hexagonal PtSrSb [P-6m2]
functional: PBEsol with the coupling to phonons
Sommerfeld coefficient γ: 5.22 mJ/(mol K²)

ZrTc2 [Fd-3m]
functional: anisotropic Eliashberg theory in r2SCAN
superconducting temperature by anisotropic Eliashberg theory in r2SCAN: 20.8 K
lab value: ZrTc2 (C14, P63/mmc): superconducting temperature 7.6 K

tetragonal lead(II) tungstate (PbWO4) [I41/amd]
functional: r2SCAN+rVV10
magnetic moment: 0.00 μB per atom

tetragonal Ni2NaGe2 [I4/mmm]
functional: PBE
volume: 16.6 Å³ per atom

rhombohedral ZnMgSi2O6 [R-3]
functional: HSE06, on the structure from r2SCAN+rVV10
electronic permittivity in HSE06: 2.31

BaNdO(BO3) [Amm2]
functional: r²SCAN
largest longitudinal piezoelectric stress coefficient: 1.09 C/m²
largest longitudinal piezoelectric strain coefficient: 11.8 pC/N
largest longitudinal piezoelectric voltage coefficient: 55.4 mV m/N
largest piezoelectric shear coefficient: 19.7 pC/N
hydrostatic piezoelectric coefficient: 0.1 pC/N
largest coupling of a longitudinal thickness vibration: 3.7 %

hexagonal V3BaNaO9 [P-6c2]
functional: r2SCAN+rVV10
volume: 16.6 Å³ per atom

monoclinic Sn2PtPdSe2 [P21]
functional: HSE06
computed band gap: 0.34 eV

hexagonal GaAuBaH4 [P63mc]
functional: r²SCAN
magnetic moment: 0.00 μB per atom

hexagonal CuKTe [P63/mmc]
functional: r2SCAN+rVV10, Reuss's bound at 300 K
Reuss bulk modulus at 300 K by r2SCAN with dispersion forces: 28.3 GPa

cubic titanium trihydride (TiH3) [Fm-3m]
functional: r²SCAN
largest atomic moment: 0.35 μB
magnetisation: 0.27 T
size of the spin polarisation at Fermi level: 11 %
lead of parallel spins over the best other order: 6 meV per magnetic atom

tetragonal ZnBaSbP [P4/nmm]
functional: r2SCAN+rVV10
share of sunlight that a flat surface absorbs: 54 %
plasmonic quality −ε1/ε2 at 633 nm: 0.00
reflectance at 633 nm: 37 %